Simulation summary

HSE06 hybrid DFT gives NiPd3O8 (R-3m) a computed direct band gap of 2.91 eV.
r2SCAN meta-GGA gives Hf2 Mg1 S4 (Fd-3m, cubic) a modulus of rigidity of 24 GPa and an E of 66 GPa.